Computed values

When a Hf atom (bonded to 6 O at 1.97 to 2.51 Å; 2.6 Å from the defect's centre; 0.7 Å into the amorphous Hf0.5Zr0.5O2 from the interface) at an O vacancy (charge +2; 2.7 Å into the amorphous Hf0.5Zr0.5O2 from the interface) in a stack of a-Hf₀.₅Zr₀.₅O₂-coated a-SiO₂ is calculated with r²SCAN ΔSCF on HSE06 geometries (remark: atoms' shifts narrowly missed their lab check; one small model of the interface; includes a wider rearrangement of the stack; atoms move off their sites; the frozen core made Hf's shifts 21% too large in test molecules), the core-level Hf 4f binding-energy shift (relative to the mean line inside the amorphous Hf0.5Zr0.5O2 without the defect) is 0.88 eV. We ran HSE06 ΔSCF on r²SCAN geometries on a vanadium-for-hafnium substitution in hafnon (hafnium silicate) (charge +1, atom: Hf with 8 O at 2.11 to 2.37 Å, 3.6 Å from the defect) (remark: such values missed their lab check, which had only other elements; the frozen core may make Hf's shifts 10 to 20% too large) and found that its core-level Hf 4f binding-energy shift (relative to the perfect crystal) is 0.26 eV. When Hf on Si's site next to interstitial O in β-Si3N4 (P63/m) (charge 0, atom: Hf with 5 N at 1.99 to 2.77 Å and 1 O at 2.03 Å, part of the defect) is calculated with r²SCAN ΔSCF (remark: such values missed their lab check, which had only other elements; the frozen core may make Hf's shifts 10 to 20% too large), the core-level Hf 4f binding-energy shift (relative to Hf on Si's site at charge 0) is -0.04 eV, the initial-state part of the Hf 4f shift (relative to Hf on Si's site at charge 0) is -0.02 eV and the final-state (screening) part of the Hf 4f shift (relative to Hf on Si's site at charge 0) is -0.02 eV.